We ran PET-OMat-S (machine-learned potential) on tetragonal AuMg2CrN (P4/mmm) (remark: not the ground state) and found that its elastic tensor component C44 is 67.40 GPa, its VRH Poisson's ratio is 0.241, its longitudinal acoustic velocity (polycrystalline average) is 4.660 km/s, its transverse acoustic velocity v_T in polycrystalline form is 2.721 km/s and its Debye temperature (elastic) is 368.6 K.